DFT results

At the r2SCAN meta-GGA level, tetragonal PbZrO<sub>4</sub> (No. 88) shows an optical dielectric constant calculated with r2SCAN of 6.01.

At the r2SCAN meta-GGA level, tetragonal ordered Hf<sub>0.75</sub>Zr<sub>0.25</sub>O<sub>2</sub> (No. 121) shows an optical dielectric constant calculated with r2SCAN of 4.81.

According to r2SCAN meta-GGA, delafossite CuInO2 (R-3m) has an optical dielectric constant calculated with r2SCAN of 4.99.

According to r2SCAN meta-GGA, trigonal trimagnesium diarsenide has an optical dielectric constant calculated with r2SCAN of 8.88.

According to r2SCAN meta-GGA, cubic yttrium scandium gallium garnet (Y<sub>3</sub>Sc<sub>2</sub>Ga<sub>3</sub>O<sub>12</sub>) (No. 230) has an optical dielectric constant calculated with r2SCAN of 3.90.

According to r2SCAN meta-GGA, monoclinic In<sub>3</sub>SbS<sub>6</sub> (No. 11) has an optical dielectric constant calculated with r2SCAN of 7.55.

According to r2SCAN meta-GGA, monoclinic Al<sub>5</sub>As<sub>3</sub>Se<sub>3</sub> (No. 8) has an optical dielectric constant calculated with r2SCAN of 6.73.

According to r2SCAN meta-GGA, weberite-type calcium pyroantimonate has an optical dielectric constant calculated with r2SCAN of 3.66.

At the r2SCAN meta-GGA level, trigonal CuScS<sub>2</sub> (No. 156) shows an optical dielectric constant calculated with r2SCAN of 9.26.

According to r2SCAN meta-GGA, orthorhombic RbCu<sub>2</sub>TaTe<sub>4</sub> (No. 40) has an optical dielectric constant calculated with r2SCAN of 6.49.

At the r2SCAN meta-GGA level, trigonal BaAs<sub>2</sub>O<sub>6</sub> (No. 162) shows an optical dielectric constant calculated with r2SCAN of 3.32.

At the r2SCAN meta-GGA level, trigonal LaGeSbO<sub>6</sub> (No. 149) shows an optical dielectric constant calculated with r2SCAN of 3.69.

At the r2SCAN meta-GGA level, orthorhombic Nb<sub>2</sub>PS<sub>10</sub> (No. 18) shows an optical dielectric constant calculated with r2SCAN of 5.05.

According to r2SCAN meta-GGA, orthorhombic Ag2ZnGeS4 (Pmn2_1, orthorhombic) has an optical dielectric constant calculated with r2SCAN of 6.33.

At the r2SCAN meta-GGA level, monoclinic Cd<sub>2</sub>UO<sub>5</sub> (No. 15) shows an optical dielectric constant calculated with r2SCAN of 4.48.

In the lab, Ga2Se3 (phase not stated) shows an electronic permittivity of 8.9. At the r2SCAN meta-GGA level, β-gallium sesquiselenide (No. 9) shows an optical dielectric constant calculated with r2SCAN of 6.94.

At the r2SCAN meta-GGA level, monoclinic Ga<sub>5</sub>As<sub>3</sub>Se<sub>3</sub> (No. 8) shows an optical dielectric constant calculated with r2SCAN of 9.17.

At the r2SCAN meta-GGA level, orthorhombic silver aluminum ditelluride (AgAlTe<sub>2</sub>) (No. 72) shows an optical dielectric constant calculated with r2SCAN of 7.98.

According to r2SCAN meta-GGA, Aurivillius-phase barium bismuth tantalate (No. 139) has an optical dielectric constant calculated with r2SCAN of 5.54.

According to r2SCAN meta-GGA, monoclinic ordered Mg<sub>0.5</sub>Hg<sub>0.5</sub>F<sub>2</sub> (No. 14) has an optical dielectric constant calculated with r2SCAN of 2.64.

At the r2SCAN meta-GGA level, Sr6YGa(BO3)6 (R-3) shows an optical dielectric constant calculated with r2SCAN of 3.06.

According to r2SCAN meta-GGA, BaCdSbH (P4/nmm) has an optical dielectric constant calculated with r2SCAN of 10.15.

According to r2SCAN meta-GGA, ZnAlON (Pca21) has an optical dielectric constant calculated with r2SCAN of 4.11.

According to r2SCAN meta-GGA, α-BaCu<sub>2</sub>S<sub>2</sub> has an optical dielectric constant calculated with r2SCAN of 7.94.